{"compound": "monoclinic HfO2", "space_group": "P21/c", "system": "Y on Hf's site next to interstitial Li, charge -1, spin 1/2, about C1 symmetry, nucleus: Hf with 7 O at 2.05 to 2.26 Å, 5.62 Å from the atom with the most spin", "method": "HSE", "remark": "this charge is never the stable one", "spin density integrated over the atom's Voronoi cell [electrons]": 0.010, "PAW-sphere s spin population of the atom [electrons]": 0.001, "Nd↑ − Nd↓ in the atom's PAW sphere [electrons]": 0.010}
{"compound": "4H-silicon carbide", "space_group": "P63mc", "system": "complex formed by a carbon vacancy and a vanadium dopant on a silicon site, 4H polytype, charge +1, spin 1, on the hexagonal site of C and the hexagonal site of Si, about C3v symmetry, nucleus: Si with 4 C at 1.86 to 1.90 Å, 3.09 Å from the atom with the most spin, mean of 6 alike", "method": "DD-PBE0 on HSE06 geometries", "spin density integrated over the atom's Voronoi cell [electrons]": 0.008}